Simulation summary

compound  space group  method  remark  result
tetragonal ScSbO₄  I4₁md  r²SCAN  -  magnetic moment 0.00 μB per atom
cubic TiFe₂Si  Fm3̄m  the RPA on formation and cohesion (on r2SCAN's orbitals)  -  RPA atomization energy per atom 4.97 eV/atom
triclinic NiBiY₂O₆  P1  r2SCAN+U+rVV10  the magnetic order is undecided  maximum on-site magnetic moment 1.69 μ_B; energy of the lowest non-ferromagnetic order relative to the ferromagnetic state -1 meV per magnetic atom
monoclinic LiSiBO₄  Pc  DD-r2SCANH  -  computed energy band gap 10.87 eV
orthorhombic SnAuCu₂  Pmmn  PBEsol  -  shear modulus G 30 GPa; modulus of elasticity 83 GPa
rhombohedral Ir₆Fe₁₁La₂  R3̄m  r²SCAN  -  maximum on-site magnetic moment 3.13 μ_B; saturation magnetisation μ_0M_s 1.37 T; absolute value of the spin polarization at EF 31 %; energy of the lowest non-ferromagnetic order relative to the ferromagnetic state 128 meV per magnetic atom
trigonal ZnFe₈Nb₃  P3m1  r2SCAN, from the Fermi surface  -  average plasma frequency 1.50 eV
tetragonal SnOHBr  P4₂/nmc  r2SCAN+rVV10  -  magnetic moment 0.00 μB per atom